| Formula | Space group | Method | Remark | Mixing enthalpy with respect to Pna21 SnS2 and Pna21 GeS2 [meV per atom] |
|---|---|---|---|---|
| SnGeS4 | Pc | LDA (VWN) | doubtful: it includes the strain energy of another functional's geometry | -5.043 |